Calculated properties

CaRhSi2 [Cmcm] by DFT (r2SCAN) → average volume per atom 18.1 Å³/atom
MgAs2O4 [P42/mbc] by hybrid DFT (HSE06) → calculated minimum direct energy gap 4.16 eV
MgSnP$_{2}$ [I-42d] by DFT (r2SCAN) → κ$_{L}$ along the highest-κ direction at 300 K (r2SCAN, BTE) 21.48 W/mK, increase in κ$_{L}$ from natural abundance to isotopically pure at 300 K in r2SCAN 6.0 %
TaNbO$_{4}$ [I4$_{1}$/a] by DFT (r2SCAN) → ε$_{∞}$ (r2SCAN) 9.10
Zr$_{5}$AgPb$_{3}$ [P6$_{3}$/mcm] by DFT (r2SCAN) → shear modulus 53 GPa, Young's modulus (Y) 136 GPa
Ca$_{3}$MgO$_{4}$ [Cmmm] by r2SCAN0 → heat of formation -3.07 eV/atom
Ta3Mo [Immm] by DFT (r2SCAN) → average volume per atom 17.3 Å³/atom
cesium fluorosulfite [Pnma] by AMSET without the carriers' screening of phonons (r2SCAN's bands fitted to HSE06's, with spin-orbit coupling) → n-type carrier mobility at 600 K computed with AMSET 0.0 cm2/V·s, n-type PF_max at 600 K calculated with AMSET 0.1 μW/(cm K²), AMSET-predicted Seebeck coefficient α at 600 K for 10¹⁹ cm⁻³ electron doping -563 μV/K, maximum n-type thermoelectric figure of merit at 600 K for an assumed κ$_{L}$ 0.01, μ$_{e}$ (AMSET, 600 K, second-best axis) 0.0 cm2/V·s, polar optical phonon scattering rate of electrons in the pure crystal at 600 K 3572.1 per ps
spinel CdAl2O4 [Fd-3m] by r2SCAN0 → electronic contribution to the dielectric constant 3.18, lowest zone-centre optical mode frequency 146 cm^-1, maximum phonon frequency ω$_{max}$ at Γ (with NAC) 822 cm^-1
TiV$_{2}$GaC$_{2}$ [P6$_{3}$/mmc] by DFT (r2SCAN) → 300 K resistivity of 8-nm-wide square nanowires from r2SCAN, corrected for spin-orbit interaction where applicable 28.8 μΩ·cm, τ$_{Drude}$ (300 K, r2SCAN, SOC-corrected where applicable) 19.0 fs, ρ$_{ph}$(77 K) from Ziman's resistivity formula 1.44 μΩ·cm, ħω_p (r2SCAN, incl. any SOC correction) 3.35 eV, (1/ρ)(dρ/dT) of the phonon-limited resistivity at 300 K in r2SCAN with any SOC correction 0.495 % per K, resistivity anisotropy ρ$_{max}$/ρ$_{min}$ (r2SCAN, with any spin-orbit correction) 4.19
Mg$_{2}$ZnS$_{3}$ [Cc] by hybrid DFT (HSE06) → heat of formation -1.36 eV/atom
TiMoS$_{3}$ [P2$_{1}$/m], (10-1) face by DFT (r2SCAN) → vacuum work function 4.68 eV
La4OsSi [P21/m] by DFT (r2SCAN) → maximum magnetic moment on an individual atom 0.17 Bohr magnetons, J$_{s}$ 0.00 T, Fermi-level spin polarization magnitude 0.00 %, energy of the lowest non-ferromagnetic order relative to the ferromagnetic state -6 meV per magnetic atom
orthorhombic antimony selenide, (301) face by r2SCAN+rVV10 → E$_{surf}$ 0.26 J/m2
Ca$_{4}$MgSn$_{3}$ [I4/mcm] by r2SCAN+rVV10 → magnetization M 0.00 μB/atom
Ni$_{5}$ZnAl$_{2}$ [Pbam], (201) face, NM calculation by r2SCAN+rVV10 → E$_{surf}$ 2.29 J/m2
In$_{2}$PbTe [I-42d] by HSE06+D3 → calculated E$_{gap}$ 0.00 eV
HgCd$_{4}$O$_{5}$ [I4/m] by DFT (r2SCAN) → crystal density 9.12 g cm⁻³, decomposition energy ΔE$_{d}$ (compound minus competing phases) 46 meV atom⁻¹, crystal binding energy relative to isolated atoms 2.94 eV/atom, total DOS at the Fermi energy 0.07 per eV per atom
NbRhSb [F-43m], (331) face by DFT (r2SCAN) → E$_{surf}$ 1.17 J/m2
Rb$_{4}$In$_{2}$S$_{5}$ [P-1] by HSE06, with r2SCAN's spin-orbit correction → calculated energy gap of the photodiode's absorbing layer 3.15 eV
LiSc$_{4}$Al$_{3}$ [Im-3m] by DFT (r2SCAN) → shear modulus 50 GPa, Young's modulus (Y) 122 GPa
Heusler Co$_{2}$NbGa by r2SCAN+DMFT at 600 K with a fixed double counting, paramagnetic, with an assumed rate for phonons → ρ$_{DMFT}$(600 K) 143.4 μΩ·cm
Ga$_{2}$TeS$_{2}$ [I4$_{1}$md] by DFT (r2SCAN) → magnetization M 0.00 μB/atom
In$_{3}$SnI$_{5}$ [P2$_{1}$2$_{1}$2$_{1}$], (102) face by r2SCAN+rVV10 → E$_{surf}$ 0.24 J/m2
La2Zr2O7 [Fd-3m] by harmonic phonons in HSE06 (as a correction to r2SCAN's) → average phonon frequency (HSE06) 313 cm^-1, zero-point vibrational energy calculated with HSE06 58.2 meV atom⁻¹, minimum phonon frequency over cell-doubling q-points from HSE06 (negative values denote imaginary frequencies) 48 cm^-1, highest HSE06 phonon frequency 757 cm^-1, HSE06 rms displacement of O along one axis at 0 K 0.0576 Å, HSE06-calculated mean force constant of the oxygen sublattice 171 N/m
InGa$_{2}$Sb$_{3}$ [Cc] by strained cells' stresses (r2SCAN+rVV10) → longitudinal elastic constant supplied to AMSET 92 GPa
CrSb2S4Br [C2/m], (10-1) surface by DFT (r2SCAN) → E$_{surf}$ 0.13 J/m2
Cu$_{2}$HgSiS$_{4}$ [I-42m] by hybrid DFT (HSE06) → calculated E$_{gap}$ 1.65 eV
BiGaO3 [Pcca], temperature: 300 by Boltzmann equation in the hybrid HSE06 → HSE06-BTE ⟨κ$_{l}$⟩ at 300 K 2.90 W/mK, phonon thermal conductivity κ$_{ph}$ in the direction where it is lowest, from the Boltzmann equation with HSE06 at 300 K 1.68 W/mK, ratio of largest to smallest principal lattice thermal conductivity at 300 K from the phonon Boltzmann equation at the HSE06 level 2.54, average phonon linewidth-to-frequency ratio at 300 K from the Boltzmann transport equation with HSE06 2.72 %, proportion of lattice thermal conductivity due to interband phonon tunnelling at 300 K (Boltzmann transport, HSE06) 16.04 %
CuMg$_{2}$InS$_{4}$ [I-42m] by r2SCAN+rVV10 → κ$_{L}$ along the highest-κ direction at 300 K (r2SCAN, BTE) 9.33 W/mK
Sn$_{2}$Te$_{3}$ [Pnma] by HSEsol → average volume per atom 31.5 Å³/atom
Ta$_{3}$AlC$_{2}$ MAX phase by DFT (r2SCAN) → heat of formation -0.65 eV/atom